Simulation summary

a ligand-exchange intermediate for MoH(O)2Cl(g) + AlH3(g) → MoH2(O)2(g) + AlH2Cl(g) (singlet state, reacting bonds present: old Mo–Cl and new Mo–H only) was studied in ωB97X-D3(BJ), where its Al–Cl distance (bond formed in the reaction) equals 4.95 angstrom and its MBO of the Al–Cl bond that forms in the reaction equals 0.00.

Within ωB97X-D3(BJ), the product complex of the gas-phase ligand exchange Mo((CH3)3CN)2Cl2 + Al(CH3)3 → Mo((CH3)3CN)2(CH3)Cl + Al(CH3)2Cl (spin-zero state) is found to have an Al–Cl distance (bond formed in the reaction) of 2.26 angstrom and a MBO of the Al–Cl bond that forms in the reaction of 0.63.

the product adduct in the gas-phase ligand-exchange reaction of TiHCl3 with AlH3 to give TiH2Cl2 and AlH2Cl (spin-zero state) was studied in ωB97X-D3(BJ), where its Al–Cl distance (bond formed in the reaction) equals 2.09 angstrom and its MBO of the Al–Cl bond that forms in the reaction equals 1.18.

Within ωB97X-D3(BJ), the vapor-phase conversion of WHCl4 and AlH3 into WH2Cl3 and AlH2Cl by exchange of ligands is found to have an Al-Cl bond length in the second product (bond formed by the reaction) of 2.10 angstrom, a MBO(Al–Cl) for the new bond in the second product of 1.18 and a partial atomic charge of aluminum in the second product (Hirshfeld method) of 0.52 e.